Calculated properties

| compound | system | functional | remark | result |
|---|---|---|---|---|
| GaN | complex of substitutional arsenic on the nitrogen site and substitutional manganese on the gallium site (As<sub>N</sub>–Mn<sub>Ga</sub>), charge +1, spin 3/2, about Cs symmetry, nucleus: Ga with 4 N at 1.94 to 1.99 Å, 3.19 Å from the atom with the most spin, mean of 2 alike | HSE06 | - | ⁶⁹Ga quadrupole coupling constant 11.7 MHz; EFG asymmetry parameter η 0.39; net unpaired spin inside the atomic Voronoi polyhedron 0.003 electrons; l = 0 projected spin population in the atom's PAW sphere 0.002 electrons; p-orbital spin population in the atom's PAW sphere 0.001 electrons |
| monoclinic Ga<sub>2</sub>O<sub>3</sub> | complex of substitutional silicon on the gallium site and substitutional zinc on the gallium site (Si<sub>Ga</sub>–Zn<sub>Ga</sub>), charge +1, spin 1/2, on the Ga site with 4 O at a mean 1.84 Å and the Ga site with 4 O at a mean 1.84 Å, about C1 symmetry, nucleus: Ga with 4 O at 1.82 to 1.87 Å, 3.25 Å from the atom with the most spin | HSE06 | the sign means little, as η is near 1 | ⁶⁹Ga quadrupole coupling constant 19.4 MHz; EFG asymmetry parameter η 0.91 |